Calculated properties

| compound | case | method | remark | result |
|---|---|---|---|---|
| hydroxylated m-HfO2(001) surface at a bridging OH coverage of 7.6 nm⁻² | band of the antisymmetric Hf-O stretch of OH bonded to two Hf (mixed with the symmetric Hf-O stretch of OH bonded to two Hf; 2 modes per cell) at the reacting site before the step O-H* + HfCl4 → O-HfCl3* + HCl, 1.1 nm² cell | PBEsol | not checked against measurements; less sure, as it couples to atoms that were held; rough, from few k-points | IR intensity per cell summed over both in-plane directions 370 km/mol |
| hydroxylated α-cristobalite SiO2(101) (single silanols, 4.9 OH/nm²) | band of the bend of CH bonded to two C and Ru (the lower in wavenumber of 2 such; one mode per cell) at the reacting site after the step O-H* + Ru(EtCp)(dmpd) → O-Ru(dmpd)* + EtCpH (dmpd = 2,4-dimethylpentadienyl), 1.6 nm² cell | PBEsol | not checked against measurements; the product may have lower forms; rough, from few k-points | IR intensity per cell summed over both in-plane directions 26 km/mol |
| (NH2 + H)/AlN(10-10) at full coverage (one NH2 atop each surface Al, one H atop each surface N) | band of the torsion of NH2 bonded to Al (mixed with the wag of NH2 bonded to Al; one mode per cell) at the reacting site after the step N-H* + N-Hf(NH2)3* → (N)2Hf(NH2)2* + NH3 (earlier: HfCl4 binds at N-H and loses Cl as HCl, then NH3 replaces the grafted group's Cl with NH2, releasing HCl (three times)), 0.9 nm² cell | PBEsol | not checked against measurements; the product may have lower forms; less sure, as it couples to atoms that were held | IR intensity per cell with the field normal to the surface 0.0 km/mol |
| adsorbate-free Mo(110) | band of the symmetric Mo-F stretch of F bonded to three Mo (one mode per cell) at the reacting site before the step F* + SiMe3* → SiMe3F (earlier: SiMe3F dissociates at its bond to F), 1.1 nm² cell | PBEsol | not checked against measurements | IR intensity per cell with the field normal to the surface 1.6 km/mol |
| bare a-InGaZnO4 | band of the Ga-C stretch of CH3 bonded to Ga (one mode per cell) at the reacting site before the step AlMe2* → AlMe* + Me* (earlier: AlMe3 monomer dissociates at its bond to Me), 1.2 nm² cell | PBEsol | not checked against measurements; one small patch, and a learned potential made the glass | IR intensity per cell with the field normal to the surface 4.3 km/mol |
| β-Si3N4(0001) with 6.0 NH2 and 6.0 NH per nm² | band of the scissor of NH2 bonded to Hf and Si (one mode per cell) at the reacting site after the step N-Hf(NH2)(NEtMe)2* + NH3 → N-Hf(NH2)2(NEtMe)* + HNEtMe (earlier: Hf(NEtMe)4 binds at N-H and loses NEtMe as HNEtMe, then NH3 replaces the grafted group's NEtMe with NH2, releasing HNEtMe), 1.5 nm² cell | r2SCAN+rVV10 | not checked against measurements; the product may have lower forms | IR intensity per cell with the field normal to the surface 4.3 km/mol |
| Si(100)-(2×1) with coadsorbed NH2 and H (one pair per dimer, all NH2 along one edge of the dimer row) | band of the rock of NH2 bonded to Si (2 modes per cell) at the reacting site before the step N-H* + Hf(NEtMe)4 → N-Hf(NEtMe)3* + HNEtMe, 1.2 nm² cell | PBEsol | not checked against measurements; rough, from few k-points | IR intensity per cell summed over both in-plane directions 210 km/mol |
| adsorbate-free Ru(0001) | band of the rock of CH3 bonded to Al (the lower in wavenumber of 2 such; one mode per cell) at the reacting site after the step AlMe2(OiPr) → AlMe(OiPr)* + Me*, 1.0 nm² cell | PBEsol | not checked against measurements; the product may have lower forms | IR intensity per cell with the field normal to the surface 0.2 km/mol |
| hydroxyl-covered (0001) face of alpha-Al2O3 with 15.3 bridged OH groups/nm² | band of the antisymmetric Hf-O stretch of O bonded to two Al and Hf (mixed with the bend of OH bonded to two Al; skeletal bend at Al bonded to six O; the lower in wavenumber of 2 such; one mode per cell) at the reacting site after the step O-H* + (O)2HfCl2* → (O)3HfCl* + HCl (earlier: HfCl4 binds at O-H and loses Cl as HCl, then the grafted group loses Cl as HCl to another O-H), 1.4 nm² cell | PBEsol | not checked against measurements; the product may have lower forms; less sure, as it couples to atoms that were held | IR intensity per cell with the field normal to the surface 1.0 km/mol |